| Crystal | Space group | Case | Theory | Remark | Result |
|---|---|---|---|---|---|
| Sc2RuNi | P4/mmm | (110) surface, 9.0 Å film | HSE06 | doubtful: it includes the strain energy of another functional's geometry | surface formation energy 1.96 J m⁻² |
| Y5MoWS12 | No. 5 | - | r2SCAN | - | Mo–neighbour distance averaged over the 6 closest atoms 2.435 Å; W–neighbour distance averaged over the 6 closest atoms 2.409 Å |
| Co3PdNi2 | P-6m2 | neutral Co vacancy (next to 6 Co, 3 Ni and 3 Pd), 54-atom cell, from the pure elements | BEEF-vdW | doubtful: it includes the strain energy of another functional's geometry | ΔEf 1.27 eV |
| Sr2InAu3Ge4 | No. 115 | - | r2SCAN | - | unit-cell edge length a 4.459 Å; cell parameter along the c axis 11.13 Å; ρ 8.789 g/cm³; average nearest-neighbor distance ⟨dNN⟩ 2.772 Å; Ge–neighbour distance averaged over the 4 closest atoms 2.670 Å |
| ScMnRuSi2 | No. 119 | - | PBEsol | - | compression modulus 163 GPa |
| δ-AuSn | No. 194 | Sc_Au, 1 in 16 | r2SCAN | doubtful | energy of substitution -0.49 eV |
| CdGa4P4Se | No. 8 | - | SevenNet-l3i5+D3(BJ) (machine-learned potential) | - | cell volume per atom 21.6 Å3/atom |
| InGa3Al2N6 | No. 157 | neutral In_Al, 36-atom cell | HSE06 | - | calculated widest band gap in the vicinity of the Fermi level 3.178 eV; calculated highest occupied to lowest unoccupied eigenvalue gap 3.178 eV |
| Pt2AuCu3Pd2 | Fmmm | - | LDA | - | calculated band gap 0.00 eV |
| W5Mo7 | No. 10 | neutral Vac_Mo (site 2 of 4), 24-atom cell, W-rich | SCAN+rVV10 | doubtful: it includes the strain energy of another functional's geometry | ΔEf 3.57 eV |
| HPbOI | - | P_O in a sheet, 16.7% P | HSEsol | doubtful | calculated widest band gap in the vicinity of the Fermi level 1.636 eV; net spin magnetization integrated over the cell 0.500 μB; highest spin magnetic moment among all atomic sites 0.055 μB |
| YScIr6B | F-43m | - | PET-OMat-S (machine-learned potential) | - | G_Hill 121.7 GPa; Hill Young's modulus EH 311.0 GPa; highest Γ-point phonon frequency of the simulation cell 638.0 cm-1; mixing energy relative to Sc2Ir6B and Y2Ir6B in the Fm-3m structure 12.30 meV per atom; Voigt-Reuss-Hill Poisson ratio ν_VRH 0.278; vL (polycrystal) 4.993 km/s |